Calculated properties

Al1 In1 O3 (space group Pnma), H_i center by a hydrogen-like model (on r²SCAN's band mass) (remark: a hydrogen-like estimate) => DD-RSH-CAM donor level of Hi below the conduction band minimum 0.01 eV, depth of the deepest CTL from the closest band edge (DD-RSH-CAM functional) 0.01 eV
hexagonal lithium cadmium borate, H_i center by the study of a defect in DD-RSH-CAM (with r²SCAN's lattice and size correction) => DD-RSH-CAM donor level of Hi below the conduction band minimum 1.02 eV, defect acceptor level above the VBM (DD-RSH-CAM) 4.90 eV, depth of the deepest CTL from the closest band edge (DD-RSH-CAM functional) 1.02 eV, DD-RSH-CAM formation energy of H_i⁺ at the VBM referenced to H2 gas -2.93 eV
MgGeO3 (magnesium metagermanate) (space group Pnma), H_i center by the study of a defect in DD-RSH-CAM (on r²SCAN+rVV10's structures) => DD-RSH-CAM donor level of Hi below the conduction band minimum 0.89 eV, defect acceptor level above the VBM (DD-RSH-CAM) 5.81 eV, depth of the deepest CTL from the closest band edge (DD-RSH-CAM functional) 0.89 eV
F4 O4 Sn3 (space group P-4m2), H_i center by the study of a defect in DD-RSH-CAM (with r²SCAN+rVV10's lattice and size correction) => DD-RSH-CAM donor level of Hi below the conduction band minimum 0.21 eV, depth of the deepest CTL from the closest band edge (DD-RSH-CAM functional) 0.21 eV, DD-RSH-CAM formation energy of H_i⁺ at the VBM referenced to H2 gas -4.31 eV
As3 In1 O9 (space group R-3m), H_i center by the study of a defect in DD-RSH-CAM (with r²SCAN+rVV10's lattice and size correction) => DD-RSH-CAM donor level of Hi below the conduction band minimum 0.06 eV, depth of the deepest CTL from the closest band edge (DD-RSH-CAM functional) 0.06 eV, DD-RSH-CAM formation energy of H_i⁺ at the VBM referenced to H2 gas -4.42 eV
Ga1 Mg1 N21 O1 P12 (space group P2_1/m), H_i center by the study of a defect in DD-RSH-CAM (with r²SCAN+rVV10's lattice and size correction) => DD-RSH-CAM donor level of Hi below the conduction band minimum 0.69 eV, defect acceptor level above the VBM (DD-RSH-CAM) 3.49 eV, depth of the deepest CTL from the closest band edge (DD-RSH-CAM functional) 0.69 eV, DD-RSH-CAM formation energy of H_i⁺ at the VBM referenced to H2 gas -1.91 eV
Al1 Cd1 Li1 Mg1 O4 (space group Pc), H_i center by the study of a defect in DD-RSH-CAM (with r²SCAN's lattice and size correction) => DD-RSH-CAM donor level of Hi below the conduction band minimum 0.60 eV, defect acceptor level above the VBM (DD-RSH-CAM) 5.40 eV, depth of the deepest CTL from the closest band edge (DD-RSH-CAM functional) 0.60 eV, DD-RSH-CAM formation energy of H_i⁺ at the VBM referenced to H2 gas -3.27 eV
NaSrGaO3 (space group Cc), interstitial H by the study of a defect in DD-RSH-CAM (on r²SCAN's structures) => DD-RSH-CAM donor level of Hi below the conduction band minimum 1.02 eV, defect acceptor level above the VBM (DD-RSH-CAM) 5.58 eV, depth of the deepest CTL from the closest band edge (DD-RSH-CAM functional) 1.02 eV
K2PbTi2O6 (space group I4/mmm), interstitial H by the study of a defect in DD-RSH-CAM (on r²SCAN+rVV10's structures) => DD-RSH-CAM donor level of Hi below the conduction band minimum 1.26 eV, defect acceptor level above the VBM (DD-RSH-CAM) 2.66 eV, depth of the deepest CTL from the closest band edge (DD-RSH-CAM functional) 1.26 eV
As6 Cd2 O18 Sr1 (space group R-3m), H_i center by the study of a defect in DD-RSH-CAM (with r²SCAN+rVV10's lattice and size correction) => DD-RSH-CAM donor level of Hi below the conduction band minimum 0.47 eV, depth of the deepest CTL from the closest band edge (DD-RSH-CAM functional) 0.47 eV, DD-RSH-CAM formation energy of H_i⁺ at the VBM referenced to H2 gas -3.88 eV
AsO2 (arsenic dioxide) (space group C2/c), H_i center by the study of a defect in DD-RSH-CAM (with r²SCAN+rVV10's lattice and size correction) => DD-RSH-CAM donor level of Hi below the conduction band minimum 0.87 eV, defect acceptor level above the VBM (DD-RSH-CAM) 3.43 eV, depth of the deepest CTL from the closest band edge (DD-RSH-CAM functional) 0.87 eV, DD-RSH-CAM formation energy of H_i⁺ at the VBM referenced to H2 gas -2.42 eV
Cd1 Ge1 Li2 O4 (space group I-42m), H_i center by the study of a defect in DD-RSH-CAM (with r²SCAN's lattice and size correction) => DD-RSH-CAM donor level of Hi below the conduction band minimum 0.47 eV, defect acceptor level above the VBM (DD-RSH-CAM) 5.29 eV, depth of the deepest CTL from the closest band edge (DD-RSH-CAM functional) 0.47 eV, DD-RSH-CAM formation energy of H_i⁺ at the VBM referenced to H2 gas -3.02 eV